Calculated properties

According to PBEsol+D3, Cs4AuCuAs2 (space group C2/m) (P = 6 GPa) has a calculated VBM–CBM gap of 0.50 eV.
At the r2SCAN+SOC level, In3GaN3Sb (space group R3m) shows a calculated VBM–CBM gap of 0.00 eV.
At the BEEF-vdW level, Cd4HgSe2Te3 (space group Imm2) shows an average volume per atom of 34.7 Å³ per atom.
According to sX-LDA, IrSb3 (space group Im-3) (-2.4% biaxial strain in the (111) plane) (remark: doubtful: the gap is so narrow that the bands may be crossed or inverted) has a calculated VBM–CBM gap of 0.03 eV.